Simulation summary

DFT-r2SCAN run on initially bare amorphous HfO2 surface modified by 7.5 added HBr per nm², recoil ejection of HfBr3 from the surface, Hf at z_top − 1.29 Å (z_top = highest atom), HfBr3 kicked as one unit along the outward normal, bonded to the surface via 2 Hf-Br and 1 Hf-O, A = 1.19 nm², T = 0 K (remark: a learned potential made the glass) finished: mean Hf-Br bond length between it and the substrate before the kick = 2.88 Å, hafnium–oxygen bond length to the surface before the kick = 2.08 Å, average intra-group Hf-Br bond length before the kick = 2.50 Å, total Bader charge of the group before recoil = 0.58 e, atoms-in-molecules (AIM) charge on the kicked Hf before the impulse = 2.28 e, mean Bader charge on the bonded Br neighbors before the kick = -0.66 e
r2SCAN ΔSCF on r2SCAN+rVV10 geometries run on fully NH-covered TiN(111), with NH on the N sites that continue the bulk lattice, C atom (in C6H18N3Zr; bonded to 3 H and N; one of 6 alike) of the adsorbed product of the step N-H* + Zr(NMe2)4 → N-Zr(NMe2)3* + HNMe2, adsorbed at an areal density of 1.08/nm² (remark: not checked against measurements; an idealized termination; the product may have lower forms; the hole is probably overscreened in this small cell) finished: core-level C 1s binding-energy shift (relative to C bonded to 3 H and N in gaseous Zr(NMe2)4, a mean over 8 such atoms, after adding the adsorbate-free surface's work function) = -2.31 eV, final-state (screening) part of the C 1s shift (relative to C bonded to 3 H and N in gaseous Zr(NMe2)4, a mean over 8 such atoms, after adding the adsorbate-free surface's work function) = -1.29 eV